Calculated properties

ScPd2Be2Al (Cmmm) by r2SCAN with the coupling to phonons -> Sommerfeld coefficient γ in r2SCAN 14.33 mJ/(mol K²)
rhombohedral MoZn9 (R-3m) by a learned potential, at 300 K with vibrations, on a structure that the potential relaxed and DFT didn't -> volume at 300 K with vibrations by a learned potential 14.72 Å³ per atom
hexagonal ScVNi6 (P63/mmc) by DFT-r2SCAN -> magnetic moment 0.02 μB/atom
tetragonal AcBiTe (P4/nmm) by DFT-r2SCAN -> density 8.73 g/cm³, energy above competing phases -78 meV/atom, cohesive energy 4.13 eV/atom, states at Fermi level 0.09 per eV per atom
In2IBr (Amm2) by DFT-r2SCAN -> electronic permittivity 8.41
Na2HgO2 (I4/mmm) by r2SCAN, of the electrons alone, at long wavelengths -> refractive index 1.859, birefringence 0.192
cubic Er2Pd6B (Fm-3m) by DFT-r2SCAN (remark: 4f moments left out) -> magnetic moment 0.00 μB/atom
tetragonal CaPt2Ga2 (I4/mmm) by DFT-r2SCAN -> magnetic moment 0.00 μB/atom